Simulation summary

a mean-field microkinetic model on rev-vdW-DF2 (worse than guessing on published processes) predicts that thermal ALD of NiSi2 on Si-terminated NiSi2(111) from Ni(EtCp)2, then Si2H6 (doses: 10 Pa for 2 s then 100 Pa for 10 s, with 5 s purges) (remark: this model missed its lab check; growth from the precursor alone may be false; the model has no sink for the precursor's carbon, so any that stays limits growth; saturation is unsure, as dense layers rebuild the surface; unlimited, CVD-like growth from an endless supply of gas, with solid C favoured; the amount may depend on the film's assumed reach) has a net Ni growth per cycle (300 °C) of 130 atoms/nm² and a net Si growth per cycle (300 °C) of 260 atoms/nm².
a mean-field microkinetic model on rev-vdW-DF2 (worse than guessing on published processes) predicts that thermal ALD of Ni on Ni(111) from Ni(EtCp)2, then HI, then H2 (doses: 10 Pa for 2 s then 100 Pa for 10 s then 100 Pa for 10 s, with 5 s purges) (remark: this model missed its lab check; the model has no sink for the precursor's carbon, so any that stays limits growth; no growth of Ni, with solid C favoured; that may be false, as this functional puts deposition too far uphill) has a net Ni growth per cycle (100 °C) of 0.00 atoms/nm² and a net Ni growth per cycle (300 °C) of -0.11 atoms/nm².